Simulation summary

Calculations on the reaction AlH3(N(CH3)3)* → AlH3* + N(CH3)3* on Al-terminated θ-CuAl2(001) precovered with 8.2 Cl per nm² (supercell area of 1.46 nm²) with r²SCAN+rVV10//rev-vdW-DF2 (remark: the same calculation in rev-vdW-DF2 missed its lab check on clean surfaces' barriers; the surface itself rearranges; no saddle, and the path may rise further) yield a proposed-path barrier height above the adsorbed initial state of 1.52 eV.
Calculations on the transition state in the aqueous cleavage of the Al-O bond of [Al(OH)3-OSi(OH)3]⁻ (a cluster model of a silicate of Al) by acid hydrolysis with H3O⁺ (3 further explicit waters, etchant at 1 mol/L, hydrolysis; at this point: Al-O breaks) with B3LYP-D4/C-PCM yield an Al(central)–O(leaving) bond length of 2.809 Å and an imaginary frequency (absolute value) of 46 cm^-1.
With HSE06 hybrid DFT, we obtain for a Si dangling bond (backed by three O) near the interface of SiO2 on the polar faces of 4H-SiC (4.6 Å into the amorphous SiO2 from interface 1, the Si face, (0001), of 4H-SiC against SiO2, total charge 0, reaction: Si• + HF → Si-F + H) (remark: one path at one site in one model; the released atom ends up bonded, not free; an end point may not be fully relaxed; the reactants have a lower arrangement; not checked against measurements) an energy difference between final and initial states, E_f − Ei of -3.12 eV.
Calculations on the reaction CHNH2* → CHNH* + H* on Rh(111) with r²SCAN+rVV10//rev-vdW-DF2 (remark: the same calculation in rev-vdW-DF2 missed its lab check; the slab's lower magnetic state isn't used) yield a barrier height from the adsorbed reactant to the transition state of 1.07 eV.
Calculations on gaseous Zr(NEtMe)3⁺ (rearranged, cation of: tris(ethylmethylamido)zirconium) with ωB97M-V//ωB97X-D3(BJ) yield a ground state multiplicity M of 1.
Calculations on monoclinic P21/c Hf0.5Zr0.5O2 with 3.12% cation-site Zn doping and 1.56% of O sites vacant for charge compensation (σ = 0, single SQS configuration, Zr16Hf15ZnO63) with r²SCAN+rVV10 (remark: not checked against measurements) yield a relative energy with respect to the ferroelectric Pca2_1 phase of -37.9 meV per formula unit.
With r2SCAN meta-GGA, we obtain for a Ge vacancy near the interface of pseudomorphic Si0.5Ge0.5 on Si(001) (7.8 Å into the Si0.5Ge0.5 from interface 1, at a site bonded to 2 Ge + 2 Si) (remark: one site in one model; a nearby site is lower; a lower state of another sort isn't counted; the same calculation in HSE06 missed its lab check) a defect effective U parameter centered on charge state -1 of 0.12 eV.
With PBEsol on r²SCAN+rVV10 geometries, we obtain for Hf-doped SrTiO3 perovskite (1 Hf replacing Ti per 4 f.u.) ((001) film commensurately strained to LaNiO3, P4 symmetry, pseudocubic coordinates with a ≤ b) (remark: not checked against measurements; for one orientation of the dopants) a mean Z*aa(Sr) of 2.47 e, an avg. Sr Born effective charge (BEC, bb component) of 2.47 e, an average c-axis Born charge of strontium of 2.68 e, a mean Z*aa(Hf) of 6.40 e, an avg. Hf Born effective charge (BEC, bb component) of 6.40 e and an average c-axis Born charge of hafnium of 6.04 e.
With r2SCAN meta-GGA, we obtain for O_i defect in amorphous In-Ga-Zn oxide, cation ratio In:Ga:Zn = 3:2:1 (charge 0, as a peroxide ion, with O bonded to Ga at 1.97 Å, Ga at 2.02 Å, Zn at 2.15 Å, and O bonded to In at 2.18 Å, Zn at 2.24 Å) (remark: a learned potential made the glass) a distance between the two bonded oxygen atoms of 1.495 Å, a highest harmonic wavenumber of the defect with the host atoms frozen of 861 cm^-1 and a mean Bader charge on those oxygen atoms of -0.72 e.
With scalar-relativistic r²SCAN, we obtain for an isolated pair of neutral F and Rb atoms (lowest electronic state found, head-on collision, by centre-of-mass energy) (remark: not checked against measurements) a r_min at 1000 eV of 0.4398 Å and a r_min at 3000 eV of 0.2869 Å.
Calculations on monoclinic P21/c ZrO2 with 3.12% cation-site Ca doping and 1.56% of O sites vacant for charge compensation (σ = 0, single SQS configuration, Zr31CaO63) with r²SCAN+rVV10 yield a Ca effective coordination number of 5.9, a mean bond distance of Ca to its bonded neighbours of 2.273 Å, a Zr effective coordination number of 6.6, a mean bond distance of Zr to its bonded neighbours of 2.139 Å, an O effective coordination number of 3.4 and a mean bond distance of O to its bonded neighbours of 2.143 Å.
With CCSD(T)//ωB97X-D3(BJ), we obtain for dissociative electron attachment to gas-phase CuF(OH) yielding Cu(OH)⁻ + F (remark: not checked against measurements) a thermochemical threshold Eth(0 K) of 2.86 eV.
Calculations on the bond-breaking step CH3CH(CH3)OH* → CH3C(CH3)OH* + H* on fluorine-precovered iridium (111), 11.6 F nm⁻² (supercell area of 1.03 nm²) with optB88-vdW//rev-vdW-DF2 (remark: the same calculation in rev-vdW-DF2 missed its lab check on clean surfaces' barriers; the barrier may be too low, as DFT didn't follow the whole path) yield a barrier height from the adsorbed reactant to the transition state of 0.63 eV.
With r2SCAN meta-GGA, we obtain for a vacancy of In next to a vacancy of P in zinc-blende InP (space group F-43m) (in its lowest form at each charge) a (+1/0) defect level above the top of the valence band of 0.09 eV, a rate of change with pressure of ET − EV for the (+1/0) level of -36 meV/GPa and a pressure coefficient of the depth of the (+1/0) charge transition level below the conduction band edge of 121 meV/GPa.
With r2SCAN meta-GGA, we obtain for a Ga atom (bonded to 4 O; 3.04 Å from the defect) at an O vacancy (charge 0; the missing O was bonded to 2 In and 1 Ga; nearest metals In at 1.8 Å, In at 2.3 Å, Ga at 3.0 Å, Ga at 3.1 Å and Ga at 3.3 Å) in amorphous indium-gallium oxide (1:1 In:Ga) (remark: not checked against measurements; a learned potential made the glass; with the core hole its sign may differ) a ΔEB(Ga 1s, initial state) with respect to the pristine-film Ga average of 0.06 eV and a Ga 1s BE shift (initial state only, same atom, defective minus pristine) of -0.05 eV.
Calculations on the gas-phase dissociative ionization e⁻ + Si(OH)(OEt) → Si(OH)⁺ + OEt + 2 e⁻ with CCSD(T)//ωB97X-D3(BJ) (remark: not checked against measurements; a structure keeps a stray imaginary mode) yield a thermochemical threshold Eth(0 K) of 11.49 eV.